Computed values

crystal	case	theory	remark	out-of-plane IR intensity per cell [km/mol]
amorphous SiO2 with 4.1 OH per nm²	band of the Si-O stretch of OH bonded to Si (mixed with the motion of the slab's own bonds; one mode per cell) at the reacting site before the step O-H* + O-Hf(OMe)3* → (O)2Hf(OMe)2* + MeOH (earlier: Hf(OMe)4 monomer binds at O-H and loses OMe as MeOH), 1.5 nm² cell	r2SCAN+rVV10	not checked against measurements; one small patch, and a learned potential made the glass	60
H-terminated Si(110) (apart from the reaction site)	band of the bend of SiH bonded to three Si (8 modes per cell) beside the reacting site before the step BCl3(g) → BCl2* + Cl* (at two bonded surface atoms (bare Si and bare Si)), 1.3 nm² cell	DFT (PBEsol)	not checked against measurements	3.2
InGaZnO₄ (amorphous, surface OH: 6.9 nm⁻²)	band of the wag of SiH2 bonded to two O (mixed with the antisymmetric Si-O stretch of O bonded to Ga and Si; one mode per cell) at the reacting site after the step O-H* + O-SiH2(NEt2)* → (O)2SiH2* + HNEt2 (earlier: SiH2(NEt2)2 binds at O-H and loses NEt2 as HNEt2), 1.2 nm² cell	r2SCAN+rVV10	not checked against measurements; one small patch, and a learned potential made the glass; the product may have lower forms	0.7